DFT results

gaseous PBr⁻, doublet, anion of: phosphorus monobromide by ωB97X-D3(BJ) => phosphorus–bromine distance 2.307 Å
gaseous PBr2, name: phosphorus dibromide by ωB97X-D3(BJ) => central atom–ligand distance d(P–Br) 2.189 Å, ∠Br–P–Br 102 degrees